With r2SCAN, we obtain for orthorhombic ScMnRu [#74] a mean Bader charge (Sc) of 1.52 e, a mean Bader charge (Mn) of -0.09 e and a mean Bader charge (Ru) of -1.43 e.
Calculations on orthorhombic Ca2NiIrZn [#44] with r2SCAN yield a mean Bader charge (Ca) of 1.31 e, a mean Bader charge (Ni) of -0.75 e, a mean Bader charge (Ir) of -1.68 e and a mean Bader charge (Zn) of -0.19 e.
With r2SCAN, we obtain for tetragonal Ca2Ni3ZnGe4 [#115] a mean Bader charge (Ca) of 1.39 e, a mean Bader charge (Ni) of -0.44 e, a mean Bader charge (Zn) of 0.10 e and a mean Bader charge (Ge) of -0.39 e.
Calculations on Gd2(CN2)NCl [Cmmm] with r2SCAN yield a mean Bader charge (Gd) of 2.00 e, a mean Bader charge (C) of 1.79 e, a mean Bader charge (N) of -1.66 e and a mean Bader charge (Cl) of -0.80 e.
With r2SCAN, we obtain for tetragonal LaAu5Ga2Sn [#123] a mean Bader charge (La) of 1.68 e, a mean Bader charge (Au) of -0.58 e, a mean Bader charge (Ga) of 0.28 e and a mean Bader charge (Sn) of 0.68 e.
Calculations on monoclinic C8H10Br2MnN4O2 [#15] with r2SCAN+rVV10 yield a mean Bader charge (Mn) of 1.44 e, a mean Bader charge (C) of 0.59 e, a mean Bader charge (O) of -1.21 e, a mean Bader charge (N) of -1.35 e, a mean Bader charge (H) of 0.31 e and a mean Bader charge (Br) of -0.71 e.
Calculations on hexagonal SrRh6P4 [#187] with r2SCAN yield a mean Bader charge (Sr) of 1.34 e, a mean Bader charge (Rh) of -0.09 e and a mean Bader charge (P) of -0.20 e.
Calculations on rhombohedral KLi2AcCl6 [#146] with r2SCAN+rVV10 yield a mean Bader charge (K) of 0.87 e, a mean Bader charge (Li) of 0.91 e, a mean Bader charge (Ac) of 2.29 e and a mean Bader charge (Cl) of -0.83 e.
With r2SCAN, we obtain for tetragonal Sc2InGe2 [#127] a mean Bader charge (Sc) of 1.48 e, a mean Bader charge (In) of -0.26 e and a mean Bader charge (Ge) of -1.35 e.
Calculations on orthorhombic La(CO3)(OH) [#19] with r2SCAN yield a mean Bader charge (La) of 2.29 e, a mean Bader charge (H) of 0.59 e, a mean Bader charge (C) of 2.36 e and a mean Bader charge (O) of -1.31 e.
With r2SCAN+rVV10, we obtain for monoclinic CsHS3 [#4] a mean Bader charge (Cs) of 0.82 e, a mean Bader charge (H) of 0.12 e and a mean Bader charge (S) of -0.32 e.
Calculations on tetragonal LaNiAgP2 [#129] with r2SCAN yield a mean Bader charge (La) of 1.65 e, a mean Bader charge (Ni) of -0.01 e, a mean Bader charge (Ag) of 0.04 e and a mean Bader charge (P) of -0.84 e.